First-principles data

Within PET-OMat-S (machine-learned potential), LiCu4S4 in P-3m1 is found to have a volume of 16 Å³ per atom.
stibivanite (Sb2VO5) in C2/c (spins ferromagnetic) was studied in HSE06, where its calculated band gap equals 3.4 eV.